DFT results

PbZnS2 (I-42d) / LDA / calculated Eg (direct): 1.278 eV
SnBr2I2 (C2/c), P = 0.5 GPa / rev-vdW-DF2 / electron band mass: 0.58 m_e
CuFe3 (Pm-3m) / BEEF-vdW (remark: doubtful; without LO-TO splitting) / highest-frequency Γ mode without LO–TO splitting: 286 cm^-1
Te2Se (P-3m1) / HSE06+D3(BJ) / calculated band gap: 0.00 eV
InCdCsCl6 (P312) / PBEsol / bulk elastic modulus: 17 GPa
Zr3CuN (Cmcm) / PBEsol / lattice parameter a: 3.301 Å / cell length b: 11.11 Å / cell length c: 8.790 Å / theoretical density: 7.240 g cm⁻³ / mean NN distance: 2.341 Å
ordered In0.5Al0.5Sb0.5As0.5 (P3m1) / PBEsol / GH: 26.35 GPa / Young's modulus (Voigt–Reuss–Hill average): 68.04 GPa / elastic stiffness constant C11: 92.75 GPa / elastic stiffness constant C12: 39.52 GPa / elastic stiffness constant C13: 28.29 GPa / elastic stiffness constant C33: 110.6 GPa
Pt5Ni4Co (P4/mmm), +5.4% shear strain between [110] and [001] / optB88-vdW / magnetic moment per atom: 0.57 μB per atom